When ZnRb2CsCl5 [I4/mcm] is calculated with r2SCAN+rVV10 shifted to the HSE06 gap, the static refractive index n(0) is 1.64, the electronic dielectric constant is 2.70, the 589 nm refractive index is 1.66, the birefringence Δn at long wavelengths is 0.008, the optical birefringence at 589 nm is 0.009 and the ν_d is 50.
We ran r2SCAN+rVV10 shifted to the HSE06 gap on KYPuCl6 [P-31c] and found that its static refractive index n(0) is 1.87, its electronic dielectric constant is 3.49, its 589 nm refractive index is 1.48, its birefringence Δn at long wavelengths is 0.230, its optical birefringence at 589 nm is 0.155 and its direct absorption edge (α = 1 μm⁻¹) is 1.78 eV.
When AuHoBaTe3 [Cmcm] is calculated with r2SCAN+rVV10 shifted to the HSE06 gap, the static refractive index n(0) is 2.98, the electronic dielectric constant is 8.90, the 589 nm refractive index is 3.46, the birefringence Δn at long wavelengths is 0.099, the optical birefringence at 589 nm is 0.125 and the direct absorption edge (α = 1 μm⁻¹) is 1.85 eV.
We ran r2SCAN shifted to the HSE06 gap on orthorhombic copper germanate [Pmma] and found that its static refractive index n(0) is 1.86, its electronic dielectric constant is 3.45, its 589 nm refractive index is 1.90, its birefringence Δn at long wavelengths is 0.151, its optical birefringence at 589 nm is 0.177 and its ν_d is 25. Measurements on it find an electronic permittivity of 3 (along y).
We ran r2SCAN shifted to the HSE06 gap on Sr2MgZn2Sn2P4O16 [P1] and found that its static refractive index n(0) is 1.90, its electronic dielectric constant is 3.61, its 589 nm refractive index is 2.05, its birefringence Δn at long wavelengths is 0.310, its optical birefringence at 589 nm is 0.603 and its direct absorption edge (α = 1 μm⁻¹) is 2.76 eV.
When Cd2Rb3Br3Cl4 [Immm] is calculated with r2SCAN+rVV10 shifted to the HSE06 gap, the static refractive index n(0) is 1.75, the electronic dielectric constant is 3.07, the 589 nm refractive index is 1.79, the birefringence Δn at long wavelengths is 0.035, the optical birefringence at 589 nm is 0.043 and the ν_d is 26.
When Li3FeB2O6 [P-1] is calculated with r2SCAN+U shifted to the HSE06 gap, the static refractive index n(0) is 1.70, the electronic dielectric constant is 2.90, the 589 nm refractive index is 1.73, the birefringence Δn at long wavelengths is 0.129, the optical birefringence at 589 nm is 0.146 and the ν_d is 29.
We ran r2SCAN shifted to the HSE06 gap on TaZrScO6 [P4_2nm] and found that its static refractive index n(0) is 2.09, its electronic dielectric constant is 4.36, its 589 nm refractive index is 2.14, its birefringence Δn at long wavelengths is 0.105, its optical birefringence at 589 nm is 0.109 and its ν_d is 33.
We ran r2SCAN+rVV10 shifted to the HSE06 gap on potassium tetraselenotungstate [Pnma] and found that its static refractive index n(0) is 2.47, its electronic dielectric constant is 6.09, its 589 nm refractive index is 3.09, its birefringence Δn at long wavelengths is 0.093, its optical birefringence at 589 nm is 0.437 and its direct absorption edge (α = 1 μm⁻¹) is 2.04 eV.
We ran r2SCAN shifted to the HSE06 gap on Rb(H2SO4)(HSO4) [P21/c] and found that its static refractive index n(0) is 1.52, its electronic dielectric constant is 2.30, its 589 nm refractive index is 1.53, its birefringence Δn at long wavelengths is 0.041, its optical birefringence at 589 nm is 0.042 and its ν_d is 88.
When PaLaGe2O8 [I-4m2] is calculated with r2SCAN shifted to the HSE06 gap, the static refractive index n(0) is 1.94, the electronic dielectric constant is 3.77, the 589 nm refractive index is 1.99, the birefringence Δn at long wavelengths is 0.081, the optical birefringence at 589 nm is 0.087 and the ν_d is 30.
We ran r2SCAN+rVV10 shifted to the HSE06 gap on InK2Rb3I6 [C2/m] and found that its static refractive index n(0) is 1.83, its electronic dielectric constant is 3.36, its 589 nm refractive index is 1.90, its birefringence Δn at long wavelengths is 0.007, its optical birefringence at 589 nm is 0.008 and its ν_d is 17.
We ran r2SCAN+rVV10 shifted to the HSE06 gap on SnBa2S5 [P2_1/c] and found that its static refractive index n(0) is 2.31, its electronic dielectric constant is 5.34, its 589 nm refractive index is 2.43, its birefringence Δn at long wavelengths is 0.105, its optical birefringence at 589 nm is 0.130 and its ν_d is 14.
When C10H7N3S2 [P2_1/m] is calculated with r2SCAN+rVV10 shifted to the HSE06 gap, the static refractive index n(0) is 1.88, the electronic dielectric constant is 3.52, the 589 nm refractive index is 1.94, the birefringence Δn at long wavelengths is 0.385, the optical birefringence at 589 nm is 0.433 and the ν_d is 19.
When YNaP2S6 [P-1] is calculated with r2SCAN shifted to the HSE06 gap, the static refractive index n(0) is 2.28, the electronic dielectric constant is 5.21, the 589 nm refractive index is 2.38, the birefringence Δn at long wavelengths is 0.204, the optical birefringence at 589 nm is 0.227 and the ν_d is 17.
We ran r2SCAN shifted to the HSE06 gap on PmPrO2S [P3m1] and found that its static refractive index n(0) is 2.18, its electronic dielectric constant is 4.76, its 589 nm refractive index is 2.24, its birefringence Δn at long wavelengths is 0.002, its optical birefringence at 589 nm is 0.001 and its ν_d is 27.